{"formula": "Al-for-Ti substitution in amorphous Ti47N33O20", "case": "averaged over the different sites", "xc": "RPBE on r2SCAN geometries", "remark": "not checked against measurements; a learned potential made the glass; sites were chosen for an easy hop of the host's atom", "barrier to jump into a neighbouring Ti vacancy [eV]": 0.42}